Calculated properties

PBE+D3(BJ) gives a freestanding sheet of GaSe (gallium selenide) (lattice fixed to that of GaTe) an electron affinity of 5.21 eV.
HSEsol predicts that a sheet of BiSBr (-1.5% biaxial strain in its plane) (remark: doubtful: the k-points may have missed a band edge, or a crossing of bands) has an electron affinity of 4.75 eV.